{"formula": "VFe14Ga", "sg": "Cmmm", "xc": "r2SCAN", "states at the Fermi level per eV per atom of its element (V 3d)": 0.40, "states at the Fermi level per eV per atom of its element (Fe 3d)": 0.41, "states at the Fermi level per eV per atom of its element (Ga 4s)": 0.024, "states at the Fermi level per eV per atom of its element (Ga 4p)": 0.27}